Simulation summary

When the (001) surface plane of inverse spinel magnesium ferrite in Imma, no. 74 is calculated with DFT-r2SCAN (remark: may be polar), the surface energy is 1.46 J m⁻².

We ran DFT-r2SCAN on the ($\bar{1}$11) surface plane of Cu$_{16}$Sb$_2$Se$_{23}$Si$_7$ in P1, no. 1 and found that its surface energy is 0.35 J m⁻².

We ran DFT-r2SCAN on the (201) surface plane of Li$_{11}$N$_{36}$Ti$_{24}$ in Cmmm, no. 65 and found that its surface energy is 1.23 J m⁻².

When the (010) surface plane of FeMn$_2$N$_3$ in C2/c, no. 15 is calculated with DFT-r2SCAN, the surface energy is 1.22 J m⁻².

When the (11$\bar{2}$2) surface plane of Mo$_3$N$_6$Sc in P6$_3$22, no. 182 is calculated with DFT-r2SCAN, the surface energy is 1.02 J m⁻².

When the (21-31) surface of ThW6S8 in R-3 is calculated with DFT-r2SCAN (remark: perhaps lowered by a distortion), the surface energy is 0.98 J m⁻².

When the (10$\bar{1}$4) surface plane of As$_6$Cd$_2$MgO$_{18}$ in R$\bar{3}$m, no. 166 is calculated with r2SCAN+rVV10, the surface energy is 1.23 J m⁻².

We ran r2SCAN+U+rVV10 on the (001) surface plane of Cu$_3$O$_4$Rb$_2$ in I4/mmm, no. 139 and found that its surface energy is 0.24 J m⁻².

We ran DFT-r2SCAN on the (021) surface of CuP15 in P21 and found that its surface energy is 0.12 J m⁻².

When the (100) surface plane of CrMn$_2$O$_6$Sb in P2$_1$, no. 4 is calculated with r2SCAN+U, the surface energy is 1.19 J m⁻².

We ran DFT-PBEsol on the (001) surface plane of LaOsRuSi$_2$ in I$\bar{4}$m2, no. 119 and found that its surface energy is 1.50 J m⁻².

When the (211) surface plane of BaO$_5$Sr$_2$Ti in P4/ncc, no. 130 is calculated with r2SCAN+U (remark: perhaps lowered by a distortion), the surface energy is 1.02 J m⁻².